Relaxed structures from a DFT study of an O vacancy near the interface of Al2O3 on Si(001)

They can include metastable forms and reference structures, such as a clean host or a free molecule. Learned potentials proposed many of the starting structures, and made any amorphous part.

A periodic cell (Al54H4O92Si104, charge +1, net moment 1 μB), relaxed in r2SCAN:
254
Lattice="10.8885 0 0 0 10.8885 0 0.0498 0.3116 31.9149" pbc="T T T"
O 4.099 7.1 0.066
Si 0.271 5.372 0.506
Si 6.073 10.416 0.518
Si 8.398 2.559 0.57
Si 2.626 3.235 0.618
Si 5.171 5.949 0.557
Si 3.098 8.283 0.627
Si 7.797 8.758 0.645
Si 10.735 0.401 0.68
Si 9.643 4.146 1.845
Si 1.459 6.993 1.781
Si 6.898 1.335 1.864
Si 1.461 1.594 1.896
Si 6.861 6.987 1.855
Si 9.537 9.685 1.902
Si 4.126 4.374 1.97
Si 4.338 9.686 1.969
Si 5.531 2.844 3.139
Si 8.269 5.585 3.139
Si 2.879 0.188 3.188
Si 0.079 8.306 3.168
Si 0.059 2.859 3.316
Si 2.734 5.673 3.309
Si 8.242 0.132 3.358
Si 5.564 8.279 3.362
Si 6.893 4.222 4.517
Si 1.456 9.696 4.52
Si 4.179 1.546 4.588
Si 1.413 4.259 4.641
Si 9.598 6.954 4.555
Si 9.604 1.504 4.673
Si 4.139 6.969 4.667
Si 6.901 9.646 4.703
Si 5.528 5.565 5.931
Si 0.104 0.128 5.952
Si 5.512 0.165 5.98
Si 2.797 2.882 5.959
Si 8.22 2.894 5.962
Si 0.047 5.616 5.972
Si 8.271 8.281 5.999
Si 2.777 8.355 5.962
Si 1.437 1.504 7.323
Si 6.874 1.526 7.339
Si 4.164 4.233 7.31
Si 9.579 4.249 7.331
Si 6.872 6.924 7.326
Si 1.424 6.98 7.324
Si 4.135 9.692 7.335
Si 9.631 9.67 7.324
Si 2.775 0.145 8.701
Si 8.256 0.147 8.673
Si 0.051 2.863 8.674
Si 5.5 2.886 8.686
Si 2.801 5.6 8.661
Si 8.227 5.589 8.705
Si 0.074 8.328 8.699
Si 5.504 8.307 8.673
Si 4.139 1.515 10.026
Si 1.422 4.238 10.012
Si 9.583 6.984 10.039
Si 6.884 9.67 10.023
Si 9.585 1.508 10.073
Si 6.866 4.228 10.059
Si 4.152 6.944 10.055
Si 1.408 9.68 10.081
Si 5.536 0.176 11.353
Si 2.758 2.853 11.372
Si 8.187 2.851 11.432
Si 0.056 5.612 11.357
Si 5.549 5.61 11.428
Si 2.771 8.294 11.407
Si 8.222 8.319 11.425
Si 0.038 0.14 11.461
Si 4.178 4.174 12.683
Si 9.549 4.288 12.697
Si 4.188 9.69 12.659
Si 1.408 1.524 12.792
Si 6.838 1.477 12.833
Si 1.387 6.934 12.77
Si 6.91 6.965 12.841
Si 9.524 9.685 12.838
Si 2.83 5.516 13.986
Si 2.855 10.998 14.044
Si 10.841 2.933 14.051
Si 5.526 8.419 14.086
Si 5.455 2.852 14.166
Si 8.273 5.564 14.215
Si 10.876 8.281 14.151
Si 8.148 11.024 14.277
Si 4.147 6.969 15.244
Si 1.448 4.192 15.339
Si 1.434 9.685 15.35
Si 9.493 1.647 15.524
Si 6.833 4.184 15.537
Si 4.083 1.475 15.558
Si 9.582 6.951 15.662
Si 6.74 9.678 15.715
Si 0.464 0.61 16.417
Si 2.156 2.299 16.584
Si 5.664 5.879 16.63
Si 2.676 8.152 16.592
Si 0.521 5.828 16.696
Si 7.931 8.077 17.007
Si 5.55 0.425 17.107
Si 7.946 2.705 17.052
O 1.57 7.036 17.144
O 6.822 6.875 17.297
O 6.913 1.39 17.52
H 4.857 5.329 17.739
H 0.153 0.3 17.842
O 3.591 8.743 17.776
O 0.443 5.048 18.131
O 2.211 2.38 18.254
O 8.453 8.734 18.378
O 8.313 3.299 18.492
O 5.156 0.375 18.77
Al 1.002 3.676 19.225
Al 1.593 0.897 19.279
O 1.526 10.071 19.293
Al 6.965 0.867 19.411
Al 3.723 8.29 19.433
O 8.73 0.565 19.528
O 0.295 2.09 19.622
O 2.435 4.707 19.636
O 5.419 7.632 19.59
Al 1.133 6.093 19.671
O 5.38 4.724 19.826
O 7.914 5.583 19.85
Al 8.607 9.584 19.911
Al 6.26 6.166 20.009
O 10.684 7.25 20.013
O 2.238 7.502 19.977
Al 7.645 3.768 20.142
O 6.576 2.299 20.32
Al 0.857 8.796 20.313
O 6.899 10.159 20.386
Al 4.355 0.227 20.463
Al 9.763 1.594 20.498
O 0.092 4.785 20.453
O 2.807 1.085 20.6
Al 3.872 4.478 20.585
Al 9.181 6.542 20.674
O 4.25 9.408 20.714
O 10.143 9.573 20.749
Al 5.989 8.7 20.973
O 8.098 8.05 21.069
O 9.082 3.101 21.176
O 4.112 3.083 21.669
O 6.121 6.638 21.768
O 5.211 0.753 21.931
O 10.553 0.834 21.865
Al 2.67 2.099 22.04
O 6.942 4.054 22.049
O 3.44 5.578 22.004
Al 5.846 2.517 22.059
O 1.471 3.392 22.101
Al 10.549 4.378 22.106
O 1.343 9.234 22.125
O 9.106 5.634 22.242
Al 10.541 9.936 22.453
O 6.172 9.123 22.74
Al 4.694 6.516 22.765
Al 6.669 10.917 22.83
O 7.397 1.647 22.887
Al 8.196 8.382 22.855
Al 8.338 3.115 22.952
Al 2.197 4.755 22.96
O 0.716 5.649 23.043
Al 7.273 5.562 23.081
O 9.988 8.269 23.194
O 8.335 10.163 23.171
O 3.957 7.966 23.326
Al 0.138 1.56 23.363
Al 2.396 8.76 23.415
O 1.911 1.3 23.469
O 10.115 3.066 23.469
O 5.411 2.799 23.976
O 5.534 5.609 23.989
Al 10.892 6.969 23.991
O 7.658 7.128 23.965
Al 4.985 9.221 24.247
O 10.601 10.852 24.151
O 8.004 4.324 24.309
O 3.006 4.123 24.375
O 3.197 9.956 24.509
O 5.787 10.852 24.488
O 1.481 7.819 24.617
Al 4.784 4.253 24.673
Al 9.009 10.49 24.802
Al 2.298 0.515 25.041
Al 5.191 1.478 25.071
O 10.276 6.091 25.388
O 3.501 1.718 25.511
Al 8.869 5.049 25.625
Al 7.342 7.664 25.643
O 5.648 8.294 25.64
O 8.48 9.052 25.668
Al 2.721 3.338 26.03
O 8.517 0.633 26.159
O 1.088 0.894 26.232
Al 2.013 8.166 26.321
O 4.405 4.287 26.469
O 7.7 6.079 26.454
O 5.866 1.973 26.637
O 1.862 4.872 26.556
O 3.497 7.277 26.849
O 9.87 4.211 26.888
Al 0.294 5.607 26.983
Al 7.376 1.361 27.24
O 0.756 7.358 27.239
Al 3.338 5.594 27.279
Al 8.226 9.729 27.348
Al 5.169 8.063 27.433
O 7.212 8.265 27.644
Al 0.352 11.074 27.629
O 2.931 2.79 27.726
Al 4.758 2.746 27.831
O 10 9.742 27.809
Al 9.636 3.032 28.137
O 7.927 2.674 28.235
Al 7.59 6.584 28.184
O 7.08 10.851 28.242
O 5.635 6.494 28.305
O 4.693 9.367 28.418
O 10.428 1.513 28.509
Al 10.631 8.159 28.457
O 9.368 6.959 28.596
O 0.514 5.274 28.816
O 1.739 10.94 28.824
O 4.436 1.266 28.905
Al 2.673 1.54 28.923
O 5.587 3.768 29.023
O 3.271 5.233 29.075
Al 5.472 10.684 29.168
O 7.946 5.225 29.314
Al 5.009 5.389 29.513
Al 7.264 3.647 29.599
Al 1.763 4.47 29.74
Al 9.757 5.491 29.671
O 9.907 3.58 29.808
O 1.612 2.66 29.918
O 0.539 8.562 29.882
Al 10.802 2.039 30.229
Al 1.409 9.932 30.287
O 5.803 10.86 30.863
O 0.432 0.393 31.039
O 5.624 5.537 31.091
O 7.532 3.15 31.204
O 10.274 6.11 31.205
H 8.254 8.698 31.171
H 3.506 2.963 31.444
O 2.68 9.594 31.372
O 1.616 4.671 31.636
O 9.784 1.926 31.888

A periodic cell (Al54H4O92Si104, charge +2), relaxed in HSE06:
254
Lattice="10.8885 0 0 0 10.8885 0 0.0498 0.3116 31.9149" pbc="T T T"
O 4.068 7.114 0.098
Si 0.231 5.333 0.517
Si 5.168 5.977 0.537
Si 6.067 10.401 0.532
Si 8.374 2.564 0.556
Si 2.601 3.227 0.633
Si 10.689 0.426 0.679
Si 3.085 8.274 0.719
Si 7.79 8.758 0.684
Si 1.42 6.973 1.797
Si 6.885 1.332 1.861
Si 1.442 1.583 1.903
Si 9.613 4.131 1.872
Si 4.131 4.377 1.945
Si 6.847 6.986 1.876
Si 9.522 9.702 1.929
Si 4.348 9.685 2.014
Si 5.521 2.846 3.136
Si 2.866 0.187 3.204
Si 8.251 5.583 3.159
Si 0.064 8.31 3.184
Si 0.046 2.849 3.329
Si 2.729 5.661 3.303
Si 8.226 0.144 3.373
Si 5.569 8.276 3.394
Si 6.878 4.217 4.528
Si 1.449 9.692 4.535
Si 4.17 1.552 4.593
Si 1.41 4.253 4.644
Si 9.585 6.956 4.568
Si 9.592 1.504 4.692
Si 4.125 6.964 4.673
Si 6.901 9.651 4.725
Si 5.516 5.562 5.939
Si 0.098 0.125 5.963
Si 5.503 0.17 5.987
Si 2.791 2.882 5.968
Si 8.211 2.897 5.975
Si 0.045 5.616 5.974
Si 8.268 8.284 6.016
Si 2.77 8.351 5.973
Si 1.433 1.504 7.329
Si 6.867 1.527 7.349
Si 4.157 4.233 7.32
Si 9.576 4.251 7.337
Si 6.864 6.924 7.332
Si 1.418 6.978 7.334
Si 4.13 9.693 7.341
Si 9.63 9.67 7.339
Si 2.772 0.146 8.707
Si 8.253 0.149 8.679
Si 0.048 2.864 8.678
Si 5.495 2.888 8.695
Si 2.798 5.6 8.669
Si 8.224 5.593 8.71
Si 0.074 8.328 8.71
Si 5.5 8.31 8.678
Si 4.136 1.516 10.033
Si 1.419 4.237 10.017
Si 9.58 6.986 10.047
Si 6.883 9.671 10.027
Si 9.585 1.509 10.078
Si 6.864 4.231 10.062
Si 4.15 6.947 10.058
Si 1.41 9.681 10.089
Si 5.537 0.178 11.354
Si 2.754 2.853 11.378
Si 8.189 2.856 11.431
Si 0.058 5.614 11.358
Si 5.548 5.615 11.429
Si 2.772 8.295 11.413
Si 8.222 8.324 11.43
Si 0.039 0.142 11.466
Si 4.172 4.183 12.682
Si 9.551 4.292 12.696
Si 4.194 9.689 12.661
Si 1.408 1.524 12.802
Si 6.843 1.482 12.829
Si 1.387 6.936 12.774
Si 6.91 6.968 12.844
Si 9.53 9.685 12.843
Si 2.83 5.524 13.994
Si 2.859 10.991 14.043
Si 10.843 2.942 14.052
Si 5.529 8.417 14.092
Si 5.459 2.864 14.15
Si 8.282 5.573 14.212
Si 10.878 8.275 14.159
Si 8.159 0.145 14.271
Si 1.444 4.202 15.344
Si 4.149 6.972 15.259
Si 1.446 9.671 15.352
Si 4.097 1.479 15.532
Si 9.499 1.659 15.523
Si 6.835 4.201 15.519
Si 9.591 6.943 15.679
Si 6.769 9.674 15.703
Si 0.483 0.616 16.386
Si 2.163 2.298 16.544
Si 5.68 5.89 16.635
Si 2.669 8.136 16.615
Si 0.52 5.812 16.739
Si 7.942 2.733 17.032
Si 7.947 8.079 17.024
Si 5.58 0.426 17.053
O 1.566 7.022 17.173
O 6.823 6.894 17.314
O 6.933 1.397 17.485
H 0.199 0.335 17.827
H 4.891 5.328 17.751
O 3.569 8.72 17.814
O 2.179 2.364 18.219
O 0.446 5.038 18.191
O 8.465 8.711 18.417
O 8.245 3.316 18.494
O 5.191 0.37 18.711
Al 1.09 3.629 19.215
Al 1.601 0.863 19.255
O 1.471 10.044 19.325
Al 6.982 0.896 19.354
O 8.742 0.583 19.518
Al 3.699 8.283 19.467
O 2.525 4.682 19.582
O 0.335 2.067 19.679
Al 1.154 6.048 19.704
O 5.392 7.616 19.661
O 5.483 4.678 19.848
O 7.918 5.625 19.866
Al 8.595 9.637 19.906
Al 6.267 6.18 20.036
O 2.223 7.481 20.021
Al 7.546 3.796 20.123
O 10.675 7.189 20.075
O 6.565 2.265 20.337
Al 0.823 8.762 20.328
O 6.872 10.198 20.343
Al 4.447 0.215 20.391
O 2.903 1.067 20.484
Al 9.747 1.635 20.49
Al 3.93 4.44 20.552
O 0.296 4.674 20.553
Al 9.092 6.676 20.679
O 4.261 9.419 20.717
O 10.108 9.546 20.793
Al 6 8.746 20.98
O 8.024 8.124 21.114
O 9.04 3.15 21.154
O 4.168 3.069 21.635
O 6.133 6.578 21.815
O 10.447 0.838 21.91
O 5.142 0.75 21.966
Al 2.903 1.903 22.035
O 3.417 5.486 22.003
Al 5.852 2.49 22.066
O 6.924 4.039 22.09
Al 10.394 4.482 22.08
O 1.319 9.188 22.125
O 9.076 5.74 22.231
O 1.561 3.1 22.278
Al 10.569 9.971 22.476
Al 4.678 6.419 22.761
O 6.199 9.155 22.77
O 7.326 1.669 22.93
Al 2.159 4.635 22.942
Al 8.161 8.472 22.91
Al 8.324 3.096 22.96
O 0.696 5.588 23.033
Al 6.606 10.953 22.978
Al 0.395 1.807 23.078
Al 7.248 5.577 23.093
O 2.017 0.977 23.289
O 3.979 7.903 23.272
O 9.96 8.334 23.259
O 8.341 10.235 23.335
O 10.126 3.134 23.386
Al 2.396 8.64 23.357
O 5.2 2.675 24.041
O 5.518 5.551 24.019
Al 10.858 6.946 23.953
O 7.647 7.172 23.991
O 8.023 4.344 24.294
Al 4.93 9.158 24.262
O 10.814 10.996 24.311
O 2.956 4.15 24.422
O 5.592 10.832 24.525
O 1.419 7.803 24.573
O 3.128 9.761 24.569
Al 4.741 4.203 24.697
Al 9.11 10.59 24.91
Al 1.964 11.088 24.923
Al 4.798 1.374 25.125
O 10.295 6.092 25.388
O 3.028 1.588 25.539
Al 8.905 5.039 25.606
Al 7.331 7.694 25.654
O 5.639 8.283 25.669
O 8.413 9.165 25.835
O 8.563 0.918 26.034
Al 2.693 3.433 26.096
Al 1.854 8.335 26.233
O 7.74 6.099 26.433
O 1.327 10.138 26.423
O 4.379 4.219 26.488
O 5.637 1.829 26.641
O 1.936 4.99 26.633
O 9.895 4.175 26.842
O 3.328 7.486 26.801
Al 0.333 5.651 26.993
Al 7.262 1.319 27.089
O 0.688 7.456 27.226
Al 3.456 5.769 27.352
Al 5.024 8.085 27.41
Al 8.141 9.573 27.57
O 2.855 2.734 27.744
O 7.111 8.137 27.803
Al 0.371 10.762 27.818
Al 4.686 2.741 27.865
Al 9.582 2.882 27.964
O 7.85 2.605 28.133
O 5.175 6.379 28.086
Al 7.717 6.521 28.145
O 9.876 9.643 28.061
O 7.039 10.834 28.172
O 10.553 1.44 28.313
O 4.665 9.404 28.416
O 9.388 6.88 28.639
Al 10.637 8.063 28.582
O 0.479 5.258 28.819
O 1.769 10.919 28.945
O 4.397 1.294 29
Al 2.647 1.55 29.014
O 5.56 3.753 29.027
O 3.202 5.183 29.132
O 7.895 5.167 29.244
Al 5.436 10.705 29.19
Al 7.251 3.572 29.542
Al 4.932 5.353 29.514
O 9.828 3.45 29.643
Al 9.727 5.348 29.649
Al 1.715 4.46 29.769
O 1.546 2.651 29.948
O 0.646 8.53 29.909
Al 10.763 1.988 30.163
Al 1.426 9.922 30.407
O 5.839 10.836 30.862
O 0.345 0.362 31.025
O 5.638 5.66 31.023
O 7.538 3.171 31.17
O 10.228 5.974 31.182
H 8.258 8.698 31.213
H 3.458 2.956 31.439
O 2.664 9.645 31.512
O 1.577 4.649 31.66
O 9.768 1.951 31.854

A periodic cell (Al54H4O92Si104, charge +1, net moment 1 μB), relaxed in HSE06:
254
Lattice="10.8885 0 0 0 10.8885 0 0.0498 0.3116 31.9149" pbc="T T T"
O 4.076 7.117 0.1
Si 8.396 2.574 0.535
Si 0.261 5.364 0.491
Si 6.049 10.428 0.506
Si 2.613 3.257 0.614
Si 5.153 5.963 0.552
Si 10.717 0.445 0.661
Si 3.085 8.283 0.693
Si 7.779 8.78 0.655
Si 6.891 1.351 1.84
Si 9.631 4.153 1.842
Si 1.433 6.988 1.798
Si 1.451 1.613 1.894
Si 6.847 7.001 1.855
Si 9.526 9.716 1.896
Si 4.117 4.388 1.972
Si 4.342 9.7 1.994
Si 5.527 2.855 3.131
Si 8.261 5.599 3.135
Si 2.87 0.206 3.191
Si 0.063 8.327 3.167
Si 8.231 0.155 3.349
Si 0.049 2.871 3.316
Si 2.724 5.678 3.317
Si 5.567 8.289 3.374
Si 6.888 4.233 4.513
Si 1.45 9.708 4.519
Si 4.177 1.561 4.587
Si 1.406 4.265 4.646
Si 9.589 6.968 4.554
Si 9.595 1.517 4.673
Si 4.132 6.98 4.67
Si 6.904 9.662 4.705
Si 0.099 0.139 5.949
Si 5.524 5.574 5.929
Si 5.509 0.177 5.978
Si 2.795 2.891 5.961
Si 8.215 2.907 5.962
Si 0.043 5.629 5.971
Si 8.27 8.295 6.001
Si 2.772 8.367 5.963
Si 1.436 1.512 7.321
Si 6.873 1.536 7.339
Si 4.164 4.242 7.311
Si 9.577 4.26 7.331
Si 6.87 6.934 7.323
Si 1.423 6.989 7.325
Si 4.135 9.703 7.334
Si 9.633 9.68 7.326
Si 2.775 0.153 8.701
Si 8.258 0.157 8.671
Si 0.052 2.872 8.671
Si 5.5 2.895 8.687
Si 2.803 5.608 8.66
Si 8.226 5.6 8.705
Si 0.076 8.337 8.701
Si 5.504 8.317 8.67
Si 4.141 1.522 10.027
Si 1.426 4.243 10.009
Si 9.586 6.991 10.04
Si 6.889 9.676 10.02
Si 9.59 1.514 10.072
Si 6.868 4.237 10.059
Si 4.155 6.951 10.053
Si 1.415 9.686 10.084
Si 5.542 0.182 11.348
Si 2.759 2.858 11.373
Si 8.194 2.861 11.428
Si 0.064 5.618 11.353
Si 5.55 5.618 11.428
Si 2.777 8.298 11.408
Si 8.227 8.327 11.425
Si 0.044 0.147 11.462
Si 4.176 4.184 12.682
Si 9.559 4.293 12.694
Si 4.201 9.69 12.656
Si 1.415 1.527 12.798
Si 6.846 1.486 12.824
Si 1.395 6.935 12.769
Si 6.917 6.969 12.84
Si 9.534 9.687 12.839
Si 2.831 5.52 13.998
Si 2.868 10.994 14.038
Si 10.85 2.941 14.053
Si 5.536 8.419 14.089
Si 5.462 2.863 14.152
Si 8.288 5.572 14.211
Si 10.886 8.276 14.151
Si 8.16 0.147 14.265
Si 4.159 6.968 15.254
Si 1.455 9.672 15.342
Si 1.45 4.191 15.354
Si 4.103 1.475 15.538
Si 9.502 1.655 15.519
Si 6.844 4.194 15.521
Si 9.602 6.944 15.671
Si 6.77 9.681 15.702
Si 0.48 0.605 16.386
Si 2.167 2.283 16.561
Si 5.695 5.892 16.633
Si 2.679 8.135 16.606
Si 0.525 5.809 16.741
Si 7.946 2.718 17.041
Si 7.964 8.091 17.012
Si 5.582 0.426 17.074
O 1.572 7.022 17.142
O 6.844 6.902 17.279
O 6.942 1.383 17.495
H 0.182 0.295 17.814
H 4.919 5.336 17.759
O 3.579 8.709 17.805
O 2.204 2.341 18.23
O 0.447 5.042 18.191
O 8.486 8.73 18.394
O 8.259 3.311 18.49
O 5.185 0.37 18.724
Al 1.071 3.623 19.221
Al 1.598 0.849 19.279
O 1.47 10.03 19.306
Al 6.99 0.877 19.387
O 8.749 0.574 19.549
Al 3.709 8.259 19.46
O 0.319 2.058 19.627
O 2.504 4.663 19.596
O 5.4 7.587 19.64
Al 1.15 6.034 19.738
O 5.428 4.665 19.851
O 7.905 5.593 19.864
Al 8.609 9.613 19.917
O 2.226 7.468 20.01
Al 7.584 3.763 20.146
Al 6.249 6.138 20.055
O 10.675 7.177 20.087
O 6.565 2.262 20.34
Al 0.829 8.758 20.343
O 6.883 10.163 20.336
Al 4.43 0.207 20.413
O 2.872 1.037 20.531
Al 9.779 1.612 20.521
Al 3.899 4.406 20.582
O 0.27 4.66 20.556
Al 9.101 6.619 20.693
O 4.269 9.401 20.697
O 10.124 9.55 20.794
Al 6.004 8.707 20.973
O 8.042 8.082 21.095
O 9.049 3.119 21.156
O 4.134 3.022 21.652
O 6.118 6.564 21.811
O 10.566 0.852 21.893
O 5.185 0.723 21.952
O 3.395 5.454 22.02
Al 2.823 1.903 22.072
Al 5.843 2.485 22.093
O 6.927 4.028 22.081
Al 10.424 4.429 22.116
O 1.339 9.191 22.127
O 9.082 5.684 22.232
O 1.506 3.093 22.32
Al 10.574 9.984 22.486
O 6.2 9.121 22.744
Al 4.663 6.395 22.761
O 7.352 1.65 22.93
Al 8.19 8.417 22.898
Al 6.645 10.918 22.907
Al 8.316 3.099 22.971
Al 2.156 4.604 22.99
O 0.703 5.57 23.061
Al 7.226 5.555 23.116
O 3.987 7.893 23.237
O 9.986 8.299 23.222
O 8.351 10.202 23.214
Al 0.348 1.731 23.264
O 2.041 0.972 23.39
O 10.084 3.104 23.414
Al 2.423 8.658 23.363
O 5.285 2.721 24.015
O 5.499 5.529 24.01
Al 10.885 6.952 23.964
O 7.644 7.136 23.982
Al 4.987 9.139 24.236
O 10.68 10.981 24.224
O 8.002 4.335 24.317
O 2.977 4.079 24.437
O 5.72 10.809 24.507
O 1.467 7.798 24.583
O 3.229 9.734 24.57
Al 4.735 4.198 24.757
Al 9.069 10.54 24.821
Al 2.229 0.255 25.025
Al 5.032 1.397 25.106
O 10.253 6.136 25.382
O 3.336 1.513 25.593
Al 8.862 5.08 25.625
O 5.649 8.256 25.642
Al 7.36 7.691 25.669
O 8.495 9.092 25.675
Al 2.382 3.233 25.977
O 8.505 0.652 26.171
Al 1.936 8.324 26.243
O 1.437 10.158 26.386
O 4.445 4.361 26.53
O 1.834 4.949 26.539
O 7.701 6.102 26.463
O 5.791 1.982 26.608
O 9.869 4.261 26.878
O 3.409 7.398 26.852
Al 0.286 5.692 26.967
Al 7.312 1.382 27.192
Al 3.31 5.652 27.219
O 0.716 7.487 27.203
Al 5.134 8.102 27.424
Al 8.197 9.767 27.351
O 7.212 8.291 27.636
O 2.865 2.809 27.68
Al 0.422 10.85 27.729
Al 4.704 2.857 27.759
O 9.923 9.733 27.917
Al 9.67 2.982 28.022
O 7.95 2.661 28.177
Al 7.566 6.603 28.184
O 7.043 10.89 28.224
O 10.59 1.503 28.336
O 5.619 6.551 28.307
O 4.675 9.435 28.378
Al 10.589 8.146 28.497
O 9.346 6.954 28.613
O 0.511 5.34 28.806
O 4.44 1.356 28.9
Al 2.698 1.608 28.939
O 1.803 10.982 28.9
O 5.594 3.796 28.993
O 3.266 5.266 29.037
Al 5.444 10.748 29.149
O 7.935 5.221 29.291
Al 7.272 3.635 29.541
Al 5.003 5.408 29.481
Al 9.742 5.457 29.632
O 9.929 3.53 29.695
Al 1.764 4.522 29.712
O 0.592 8.621 29.837
O 1.629 2.71 29.923
Al 10.842 2.04 30.154
Al 1.444 9.964 30.34
O 5.763 10.87 30.855
O 0.415 0.42 31.02
O 5.58 5.567 31.075
O 7.556 3.165 31.155
O 10.26 6.059 31.18
H 8.248 8.711 31.19
H 3.501 2.972 31.457
O 2.652 9.62 31.47
O 1.618 4.695 31.63
O 9.791 1.965 31.855
